Formula	Space group	System	expt.	Functional	Remark	Result
orthorhombic N5 Sc3 Y2	Immm	-	-	MACE-MPA-0 (machine-learned potential)	without LO-TO splitting	maximum zone-center phonon frequency (no LO-TO splitting) 601 cm^-1
Sr2ZrGeO6	Amm2	-	-	optB86b-vdW	-	computed direct band gap 2.801 eV
WO3	Pm-3m	-	WO3 (P21/c): bulk modulus 27 GPa	r2SCAN meta-GGA	-	K_0 258 GPa
hexagonal Ca1 Mg4 Y1	P-6m2	+1.6% biaxial strain parallel to (0001)	-	PET-OMat-S (machine-learned potential)	-	strain-induced change in total energy 3.033 meV atom⁻¹; average in-plane stress (σ_xx + σ_yy)/2 (tensile > 0) 1.101 GPa